When Mg<sub>2</sub>ZrRh (space group I4/mmm, no. 139) is calculated with r²SCAN, the interband part of Im ε(ω) at a photon energy of 3 eV is 13 and the interband part of Im ε(ω) at a photon energy of 5 eV is 7.7.
We ran r²SCAN on Sc<sub>2</sub>Pt<sub>3</sub>Cu<sub>2</sub> (space group C2/m, no. 12) and found that its V<sub>zz</sub>(Sc) is 2.67 ×10²¹ V/m², its quadrupole asymmetry parameter for scandium is 0.06, its absolute value of the nuclear quadrupole coupling constant of scandium is 14.2 MHz, its highest ν<sub>NQR</sub>(Sc) is 3.04 MHz, its V<sub>zz</sub>(Cu) is 3.00 ×10²¹ V/m² and its quadrupole asymmetry parameter for copper is 0.97.
When LiAsSeS (space group Pm, no. 6) is calculated with r2SCAN shifted to the HSE06 gap, the static refractive index n(0) is 4.16, the ε<sub>inf</sub> is 17.3, the refractive index at 589 nm is 3.48, the Δn(λ → ∞) is 2.450, the birefringence at 589 nm is 0.755 and the direct optical absorption onset E<sub>onset</sub> at 1 μm⁻¹ is 0.56 eV.
When NH<sub>4</sub>BeCl<sub>3</sub> (space group P1, no. 1) is calculated with r2SCAN+rVV10, the ΔE(VB1–VB2) is 0.05 eV.
When ScMg<sub>4</sub>Pd<sub>5</sub> (space group P4/mmm, no. 123) is calculated with r²SCAN, the interband part of Im ε(ω) at a photon energy of 3 eV is 7.7 and the interband part of Im ε(ω) at a photon energy of 5 eV is 6.1.
We ran r²SCAN on Mg<sub>4</sub>Ir<sub>2</sub>AlSi (space group P-6m2, no. 187) and found that its shear modulus μ is 59.1 GPa, its E is 150 GPa, its lateral contraction ratio ν is 0.27, its ρ is 6.53 g/cm^3, its bulk modulus B is 101 GPa and its universal anisotropy index A^U is 0.30.
We ran r2SCAN+rVV10 shifted to the HSE06 gap on KAuI2 (space group R-3m) and found that its ordinary-ray index of refraction at a wavelength of 589 nm is 1.66 and its refractive index n<sub>c</sub> at 589 nm is 2.01.
We ran r²SCAN on BaInTeO<sub>6</sub> (space group P312, no. 149) and found that its Curie temp. is 100 K, its magnetic transition temperature from mean-field theory (MFT) is 163 K, its θ<sub>CW</sub> is 163 K and its energy span of the magnon dispersion is 720 meV.
When C<sub>16</sub>H<sub>11</sub>ClO<sub>2</sub> (space group P-1, no. 2) is calculated with r2SCAN+rVV10, the ΔE(VB1–VB2) is 0.15 eV.
When HfCrAl<sub>6</sub> (space group P4/mmm, no. 123) is calculated with r²SCAN, the interband part of Im ε(ω) at a photon energy of 0.5 eV is 48, the interband part of Im ε(ω) at a photon energy of 0.75 eV is 47, the interband part of Im ε(ω) at a photon energy of 1 eV is 35, the interband part of Im ε(ω) at a photon energy of 1.25 eV is 32, the interband part of Im ε(ω) at a photon energy of 1.5 eV is 28 and the interband part of Im ε(ω) at a photon energy of 2 eV is 26.
When V<sub>4</sub>MnRu<sub>5</sub> (space group P4/mmm, no. 123) is calculated with r2SCAN+SOC, the magnetic anisotropy constant K is -0.50 MJ/m³, the magnetocrystalline anisotropy energy is -0.14 meV per magnetic atom and the magnetic polarization J (spin only) is 0.52 T.
We ran r²SCAN on Ba<sub>2</sub>AuGa (space group P2<sub>1</sub>/m, no. 11) and found that its ρλ product along the least favorable axis is 112 ×10⁻¹⁶ Ω m².
We ran r²SCAN on TiTaAl<sub>6</sub> (space group P4/mmm, no. 123) and found that its ρλ product along the least favorable axis is 33.9 ×10⁻¹⁶ Ω m².
We ran r²SCAN on PdPtCuGa (space group Pmmm, no. 47) and found that its occupation n_4s per Ga atom is 1.2, its centre of gravity of the occupied Ga 4s states with respect to the Fermi energy is -7.12 eV, its occupation n_4p per Ga atom is 2.2 and its centre of gravity of the occupied Ga 4p states with respect to the Fermi energy is -4.63 eV.
We ran r²SCAN on InTa<sub>3</sub>S<sub>6</sub> (space group P6<sub>3</sub>/mcm, no. 193) and found that its ΔH<sub>f</sub> is -1.15 eV atom⁻¹.
We ran r2SCAN+rVV10 on NiPd<sub>2</sub>Se<sub>6</sub> (space group C2/m, no. 12) and found that its unscreened free-electron (Drude) plasma energy is 2.34 eV, its smallest principal value of unscreened ħω_p is 2.23 eV, its lowest volume plasmon energy E<sub>p</sub> is 19.82 eV, its α<sub>s</sub> (opaque sample) is 47 %, its daylight transmission at 10 nm thickness is 20 % and its spectral extent of optical hyperbolicity is 0.00 eV.
We ran r2SCAN+rVV10 on Cs<sub>2</sub>GeS<sub>4</sub> (space group C2/m, no. 12) and found that its energy above the convex hull is 0.0 meV per atom, its atomization energy per atom is 3.57 eV atom⁻¹ and its ρ is 3.49 g/cm^3. When Cs2GeS4 (monoclinic) is measured, the density is 3.45 g/cm³ (calculated from lattice parameters, X-ray).
When Ba<sub>2</sub>CoInO<sub>5</sub> (space group P2<sub>1</sub>, no. 4) is calculated with r2SCAN+U, the occupation n_5p per In atom is 0.8, the occupied In 5p band center relative to the valence band maximum is -2.43 eV, the occupation n_2p per O atom is 5.2 and the occupied O 2p band center relative to the valence band maximum is -1.61 eV.
When Mg2Ag6Zn3 (space group C2/m) is calculated with r²SCAN, the reflectivity for light of wavelength 450 nm is 70 %, the reflectivity for light of wavelength 550 nm is 67 %, the reflectivity for light of wavelength 633 nm is 75 % and the reflectivity for light of wavelength 650 nm is 76 %.
When TiMnGe (space group Pnma) is calculated with r²SCAN, the magnetization M is 0.00 μ_B/atom.
We ran r2SCAN+rVV10 on PaSe<sub>5</sub> (space group Cmcm, no. 63) and found that its mean atomic volume is 30.1 Å³/atom.
We ran r2SCAN+U shifted to the HSE06 gap on K<sub>3</sub>CdNi<sub>2</sub>F<sub>9</sub> (space group P-3m1, no. 164) and found that its static refractive index n(0) is 1.51, its ε<sub>inf</sub> is 2.27, its refractive index at 589 nm is 1.52, its Δn(λ → ∞) is 0.002, its birefringence at 589 nm is 0.003 and its constringence is 67.
We ran r²SCAN on ZrTi<sub>7</sub>N<sub>8</sub> (space group Fm-3m, no. 225) and found that its V<sub>zz</sub>(Zr) is 0.00 ×10²¹ V/m².
We ran r2SCAN+rVV10 on C26H20FeN10O4S2 (space group P-1) and found that its V<sub>zz</sub>(Fe) is 22.0 ×10²¹ V/m², its quadrupole asymmetry parameter for iron is 0.38, its V<sub>zz</sub>(S) is 20.2 ×10²¹ V/m², its quadrupole asymmetry parameter for sulfur is 0.03, its absolute value of the nuclear quadrupole coupling constant of sulfur is 34.0 MHz and its highest ν<sub>NQR</sub>(S) is 17.0 MHz.